compound, case, theory, remark, "E_seg at the most stable site (reference: most stable site in bulk Mo, negative = bound) [eV]"
Mn-decorated Σ3(110) twist GB in bcc-Mo, 1.19 solute atoms per nm², r2SCAN, this method missed its lab check, -0.06